Simulation summary

Crystal, Symmetry, Method, Remark, Energy of mixing from Ag6Al and Pd6Al in the R-3 structure [meV/atom]
Ag2AlPd4, "P1, #1", r2SCAN-L, doubtful: it includes the strain energy of another functional's geometry, -51.26